compound & space group & system & functional & result \\
\hline
CaRuPb2O6 & R3 & R3 order with 43% unlike pairs & HISS & net magnetization 0.2 Bohr magnetons per atom \\
tetragonal AgPt6Sc & P4/mmm & +1.6% equibiaxial strain in (001) & PBEsol & calculated VBM–CBM gap 0.0 eV \\
Re3Ru & Imm2 & - & r2SCAN & unit cell dimension a 2.739 angstrom; cell length b 8.795 angstrom; cell parameter along the c axis 4.782 angstrom; theoretical density 19.02 g cm⁻³; mean NN distance 2.689 angstrom; shortest Re nearest-neighbour distance 2.686 angstrom \\
orthorhombic chromium phosphate (CrPO4) & Cmcm & at p = 15 GPa & PBEsol+DMFT & largest lasting magnetic moment of any d shell in the paramagnetic regime 2.931 μB; largest instantaneous d-shell magnetic moment 3.067 μB \\